First-principles data

r²SCAN run on Ag3Zn6Ga2BO12 [I222], +2.25% biaxial strain in the (010) plane finished: energy relative to the unstrained cell = 3.984 meV/atom, mean in-plane stress, positive in tension = 2.377 GPa
PBEsol run on Au₂Al₂GeO₆ [C2/m, No. 12] finished: mean electron mass = 0.58 electron masses
LDA run on CrGeAl2 [I4/mmm] finished: density of states within about 0.4 eV of the Fermi level = 0.583 states/eV per atom, largest spin moment on one atom = 2.125 μB
HSE06 run on Zr₂PtNiGe₂ [R3m, No. 160] (remark: doubtful: it includes the strain energy of another functional's geometry) finished: energy of formation = -1.03 eV per atom
r²SCAN run on PbAl₂S₄ [I422, No. 97] finished: hole mass (harmonic mean over directions) = 1.168 m_e
LDA run on Zr₂VSSe₅ [P3m1, No. 156] finished: net moment = 0.12 μB per atom
GLLB-SC run on GeSi5 [P-3m1], +2% uniaxial strain along [0001], other dimensions held finished: hole mass (harmonic mean over directions) = 0.203 m_e
r²SCAN run on Ca₂NiN₂ [C2/m, No. 12] finished: elastic Debye temperature = 439.8 K
PBEsol run on Co₆Sn₅Al [Cmmm, No. 65] finished: density of states within about 0.4 eV of the Fermi level = 0.673 states/eV per atom, spin polarisation near the Fermi level = -40.18 %, largest spin moment on one atom = 0.712 μB
r²SCAN run on Pb₂TiBiSe₆ [R3̄, No. 148], (0001) plane strained biaxially by -3% finished: volume = 27.8 Å³ per atom
vdW-DF3-opt1 run on Cu₂Ga₂SeTe₃ [Amm2, No. 38] finished: calculated band gap = 0.00 eV
PET-OMat-S (machine-learned potential) run on lithium aluminum disulfide [I4̄2d, No. 122] finished: volume = 20.1 Å³ per atom